First-principles data

* Ru₂PtGa₃ (space group Cmmm): MACE-MPA-0 (machine-learned potential) K0 207 GPa
* Ca₄PtAu (space group P4/mmm): DFT-PBEsol K0 42 GPa
* BaSr₃Se₃Te (space group Pmmm): MACE-MPA-0 (machine-learned potential) K0 37 GPa
* Co3PdNi2 (space group P4/mmm): PET-OMat-S (machine-learned potential) K0 178 GPa
* Pd₄Ag₅ (space group I4/mmm): DFT-PBEsol K0 152 GPa
* ScInN₂ (space group Pmma): MACE-MPA-0 (machine-learned potential) K0 166 GPa
* Na2FeBr4 (space group Cmmm): DFT-PBEsol K0 17 GPa
* Ca2RuAlO6 (space group Fm-3m): DFT-PBEsol (remark: not the ground state; doubtful) K0 181 GPa
* Mg4NbPd5 (space group P4/mmm): DFT-PBEsol K0 121 GPa
* Ti2Ru4Ni2AlSi3 (space group I4mm): PET-OMat-S (machine-learned potential) K0 207 GPa
* Fe6GaAl (space group P4/mmm): hybrid DFT (HSE06) (remark: doubtful: it relaxed to a cell whose proportions differ from the given one's by over 8%) K0 131 GPa
* Ag₃Al₂GaS₆ (space group P31m): vdW-DF3-opt2 K0 78 GPa
* HgMgSe₂ (space group I4̄2d): PET-OMat-S (machine-learned potential) K0 43 GPa
* RuFeIrSi (space group F4̄3m): PET-OMat-S (machine-learned potential) K0 246 GPa
* Ta₄Mo₃WN₄ (space group I4mm): PET-OMat-S (machine-learned potential) K0 306 GPa
* cubic calcium metagermanate perovskite: rigid-ion Morse (force field) K0 215 GPa [observed: CaGeO3 (GdFeO3-type perovskite, Pnma): bulk modulus = 194 GPa (isothermal, from high-pressure compression)]